Computed values

Formula	Symmetry	System	Functional	Remark	Net spin moment of the cell [μB]	Largest spin moment on one atom [μB]
monoclinic ordered Cd0.2Zn0.8Se	Cm, No. 8	P substituting for Se (site 5 of 5), 1 in 15	WC	doubtful: the moment doesn't fit the electron count, so bands are partly filled on this k-mesh	0.556	0.086